Calculated properties

formula	case	theory	remark	result
silicon (100) surface (2×1) whose dimers each carry one hydrogen atom and one OH group, with all the groups on the same side of the row	O atom (in CH4O2S, which has no bond to the surface; bonded to S) of reacted MeSO3H (split into CH4O2S (with no bond to the surface) and O (on Si)), coverage 0.85 per nm²	PBEsol ΔSCF on r2SCAN+rVV10 geometries	its lab check passed, but had no case like this; other products may be lower	core-level O 1s binding energy (from the vacuum level of the adsorbate-free surface, calibrated to one measured line) 535.44 eV
gaseous tricarbonyl(1,3-cyclohexadiene)ruthenium (Ru(chd)(CO)3)	O atom (bonded to C; one of 3 alike), isolated molecule	HSE06 ΔSCF on r2SCAN+rVV10 geometries	its lab check passed, but lacked some of these elements	core-level O 1s binding energy (from the vacuum level, calibrated to one measured line) 539.25 eV; core-level O 1s binding-energy shift (relative to O bonded to 2 H in gaseous H2O) -0.65 eV
hydroxylated α-Al2O3(0001), with 15.3 bridging OH per nm²	surface O atom (bonded to H and 2 Al, and to Si of the adsorbate; donating 2 H bonds to O; 0.1 Å above the adsorbate-free surface's top heavy atom) beside intact adsorbed SiH2, coverage 0.73 per nm²	r2SCAN ΔSCF on r2SCAN+rVV10 geometries	its lab check passed, but had no case like this	core-level O 1s binding energy (from the vacuum level of the adsorbate-free surface, calibrated to one measured line) 536.66 eV; core-level O 1s binding-energy shift (relative to the substrate's own line) 2.42 eV; initial-state part of the O 1s shift (relative to the substrate's own line) 2.07 eV; final-state (screening) part of the O 1s shift (relative to the substrate's own line) 0.35 eV
hydroxylated monoclinic HfO2(-111), with 2.3 terminal OH and 2.3 bridging OH per nm²	surface O atom (bonded to 3 Hf, and to Ru of the adsorbate; 1.3 Å below the adsorbate-free surface's top heavy atom) beside intact adsorbed RuO4, coverage 0.76 per nm²	HSE06 ΔSCF on r2SCAN+rVV10 geometries	its lab check passed, but had no case like this	core-level O 1s binding energy (from the vacuum level of the adsorbate-free surface, calibrated to one measured line) 535.18 eV; core-level O 1s binding-energy shift (relative to the substrate's own line) -0.01 eV
Ir(111) with one fcc-bound O atom per four top-layer Ir atoms (2×2 periodicity)	surface O atom (bonded to Ir, and to C of the adsorbate; 0.8 Å above the adsorbate-free surface's top heavy atom) beside intact adsorbed hexafluorobutadiene, coverage 0.98 per nm²	RPBE ΔSCF on r2SCAN+rVV10 geometries	its lab check passed, but had no case like this; at best metastable, as a reacted form is lower; a bond of the surface opens	core-level O 1s binding energy (from the Fermi level, calibrated to one measured line) 530.61 eV
(101)-oriented α-cristobalite SiO₂ with surface concentrations of 2.4 × 10¹⁴ OSi(CH3)3/cm² and 2.4 × 10¹⁴ OH/cm²	O atom (in O4Ru; bonded to Ru, and to Si of the surface) of reacted RuO4 (turned into CH3O4Ru (with CH3 from the slab, on Si)), coverage 0.61 per nm²	PBEsol ΔSCF on r2SCAN+rVV10 geometries	its lab check passed, but had no case like this; one of several forms of this termination; other products may be lower	core-level O 1s binding energy (from the vacuum level of the adsorbate-free surface, calibrated to one measured line) 536.51 eV; core-level O 1s binding-energy shift (relative to the substrate's own line) -0.71 eV
clean Mo(110)	O atom (bonded to C and Si, and to Mo of the surface) of intact adsorbed SiMe3(OMe), coverage 0.89 per nm²	r2SCAN ΔSCF on r2SCAN+rVV10 geometries	its lab check passed, but had no case like this	core-level O 1s binding energy (from the Fermi level, calibrated to one measured line) 533.07 eV
TiN(001)/a-Al₂O₃/TiN(001) MIM structure with 5.2 added oxygen atoms per nm²	O atom (bonded to 2 Al at 1.80 to 1.82 Å and 1 Ti at 1.91 Å; 2.5 Å from the defect's centre; 1.8 Å into the amorphous Al2O3 from the electrode's outer plane) at an O vacancy (1.9 Å into the amorphous Al2O3 from the electrode's outer plane) in a stack	r2SCAN ΔSCF	atoms' shifts narrowly missed their lab check; one small model of the interface; the stack has a lower, rebuilt form; the oxide's binding energies are probably too high	core-level O 1s binding energy (from the Fermi level, calibrated to one measured line) 530.55 eV
gaseous tetraethoxotitanium (Ti(OEt)4)	O atom (bonded to C and Ti; one of 4 alike), isolated molecule	r2SCAN ΔSCF on r2SCAN+rVV10 geometries	-	core-level O 1s binding energy (from the vacuum level, calibrated to one measured line) 536.58 eV; core-level O 1s binding-energy shift (relative to O bonded to 2 H in gaseous H2O) -3.31 eV; initial-state part of the O 1s shift (relative to O bonded to 2 H in gaseous H2O) -0.58 eV; final-state (screening) part of the O 1s shift (relative to O bonded to 2 H in gaseous H2O) -2.73 eV
clean (100)-oriented TiN surface	O atom (bonded to C, and to Ti of the surface) of intact adsorbed HCOOH, coverage 0.86 per nm²	PBEsol ΔSCF on r2SCAN+rVV10 geometries	its lab check passed, but had no case like this; at best metastable, as a reacted form is lower	core-level O 1s binding energy (from the Fermi level, calibrated to one measured line) 532.59 eV
amorphous SiO₂ film with W(110) top and bottom electrodes and 1.8 × 10¹⁴ cm⁻² of extra oxygen	O atom (bonded to 1 Si at 1.61 Å and 1 W at 1.95 Å with an angle of 135°; 2.2 Å into the amorphous SiO2 from the electrode's outer plane) in a stack	LAK ΔSCF on r2SCAN geometries	atoms' shifts narrowly missed their lab check; one small model of the interface; the stack has a lower, rebuilt form; the oxide's binding energies are probably too high	core-level O 1s binding energy (from the Fermi level, calibrated to one measured line) 530.96 eV
monoclinic ZrO₂(001) hydroxylated to 7.5 bridged OH groups/nm²	-	HSE06 ΔSCF on r2SCAN+rVV10 geometries	its lab check passed, but had no case like this	core-level O 1s binding energy (interior line, about 5 Å deep, from the vacuum level, calibrated to one measured line) 535.05 eV
orthorhombic Hf₀.₅Zr₀.₅O₂ sandwiched between two TiN(111) electrodes	O atom (bonded to 2 Ti at 2.12 to 2.32 Å and 2 Zr at 2.13 to 2.17 Å; 2.9 Å from the defect's centre; 1.6 Å into the orthorhombic Hf0.5Zr0.5O2 from the electrode's outer plane that the polarization points towards) at Al on Ti's site (in the electrode's outer plane that the polarization points towards) in a stack	LAK ΔSCF on r2SCAN geometries	atoms' shifts narrowly missed their lab check; one small model of the interface; includes a wider rearrangement of the stack; atoms move off their sites; the stack's own moments are left out; the oxide's binding energies are probably too high	core-level O 1s binding energy (from the Fermi level, calibrated to one measured line) 530.90 eV
clean Rh(111)	O atom (in C4MoO4; bonded to C; O-C 1.17 Å) of reacted Mo(CO)6 (split into C4MoO4 (on Rh) and 2 × CO (on Rh)), coverage 1.01 per nm²	r2SCAN ΔSCF on r2SCAN+rVV10 geometries	its lab check passed, but had no case like this; other products may be lower	core-level O 1s binding energy (from the Fermi level, calibrated to one measured line) 530.96 eV
bare NiAl(110)	O atom (bonded to C, and to Al of the surface; one of 2 alike) of intact adsorbed CO2, coverage 1.08 per nm²	RPBE ΔSCF on r2SCAN+rVV10 geometries	its lab check passed, but had no case like this; at best metastable, as a reacted form is lower	core-level O 1s binding energy (from the Fermi level, calibrated to one measured line) 531.07 eV
clean (110)-oriented RuAl surface	O atom (bonded to C, and to Ru of the surface; one of 2 alike) of intact adsorbed CoCp(CO)2, coverage 1.00 per nm²	RPBE ΔSCF on r2SCAN+rVV10 geometries	its lab check passed, but had no case like this	core-level O 1s binding energy (from the Fermi level, calibrated to one measured line) 530.86 eV
hydroxylated wz-ZnO(0001) (5.6 μ-OH nm⁻²)	surface O atom (bonded to H and Zn, and to W of the adsorbate; 0.8 Å above the adsorbate-free surface's top heavy atom) beside the adsorbed product of the step O-H* + WF6 → O-WF5* + HF, coverage 0.92 per nm²	PBEsol ΔSCF on r2SCAN+rVV10 geometries	its lab check passed, but had no case like this; the slab has an unscreened polarization field; the slab's own field lowers the top's lines by roughly 0.2 eV against the substrate's; the product may have lower forms; less sure, as electrons probably drifted into a level that the hole pulls down	core-level O 1s binding energy (from the vacuum level of the adsorbate-free surface, calibrated to one measured line) 534.71 eV; core-level O 1s binding-energy shift (relative to the substrate's own line) 1.18 eV
clean W(110)	O atom (in C5O5W; bonded to C; one of 3 alike) of the adsorbed product of the step W(CO)6 → W(CO)5* + CO*, coverage 0.88 per nm²	RPBE ΔSCF on r2SCAN+rVV10 geometries	its lab check passed, but had no case like this; the product may have lower forms	core-level O 1s binding energy (from the Fermi level, calibrated to one measured line) 532.31 eV
clean amorphous InGaZnO₄ surface	surface O atom (bonded to Ga, Zn and In; 2.6 Å below the adsorbate-free surface's top heavy atom) beside intact adsorbed RuCp2, coverage 0.86 per nm²	HSE06 ΔSCF on r2SCAN+rVV10 geometries	its lab check passed, but had no case like this; one small patch, and a learned potential made the glass; a bond of the surface opens	core-level O 1s binding energy (from the vacuum level of the adsorbate-free surface, calibrated to one measured line) 535.99 eV; core-level O 1s binding-energy shift (relative to the substrate's own line) -0.05 eV
Ru(0001) with one hcp-bound O atom per four top-layer Ru atoms (2×2 periodicity)	surface O atom (bonded to 3 Ru, and to Al of the adsorbate; 0.1 Å above the adsorbate-free surface's top heavy atom) beside intact adsorbed AlMe2(OiPr), coverage 0.99 per nm²	r2SCAN ΔSCF on r2SCAN+rVV10 geometries	its lab check passed, but had no case like this	core-level O 1s binding energy (from the Fermi level, calibrated to one measured line) 530.59 eV
a-Si₃N₄ with 4.3 NH₂/nm² and 4.3 NH/nm²	O atom (in C4H8O; bonded to C, and to Si of the surface) of reacted butanal (inserted into a surface Si-N bond), coverage 0.86 per nm²	HSE06 ΔSCF on r2SCAN+rVV10 geometries	its lab check passed, but had no case like this; one small patch, and a learned potential made the glass; the surface is metastable, as it has a lower form; other products may be lower	core-level O 1s binding energy (from the vacuum level of the adsorbate-free surface, calibrated to one measured line) 535.28 eV
a-HfO₂/a-SiO₂ capacitor with TiN(001) top and bottom electrodes and an extra 1.7 O atoms per nm²	O atom (bonded to 2 Hf at 1.97 Å with an angle of 157°; 3.2 Å from the defect's centre; 4.5 Å into the amorphous HfO2 from the electrode's outer plane) at Al on Hf's site (2.4 Å into the amorphous HfO2 from the electrode's outer plane) in a stack	LAK ΔSCF on r2SCAN geometries	atoms' shifts narrowly missed their lab check; one small model of the interface; includes a wider rearrangement of the stack; the oxide's binding energies are probably too high	core-level O 1s binding energy (from the Fermi level, calibrated to one measured line) 530.28 eV
gaseous acetone	O atom (bonded to C), isolated molecule	HSE06 ΔSCF on r2SCAN+rVV10 geometries	-	core-level O 1s binding energy (from the vacuum level, calibrated to one measured line) 537.80 eV; core-level O 1s binding-energy shift (relative to O bonded to 2 H in gaseous H2O) -2.10 eV
clean rutile TiO₂(110) surface	surface O atom (bonded to 2 Ti, and to Hf of the adsorbate; level with the adsorbate-free surface's top heavy atom; one of 2 alike) beside the adsorbed product of the step HfCl4 → HfCl3* + Cl*, coverage 0.87 per nm²	PBEsol ΔSCF on r2SCAN+rVV10 geometries	its lab check passed, but had no case like this; the product may have lower forms	core-level O 1s binding energy (from the vacuum level of the adsorbate-free surface, calibrated to one measured line) 536.01 eV; core-level O 1s binding-energy shift (relative to the substrate's own line) -0.11 eV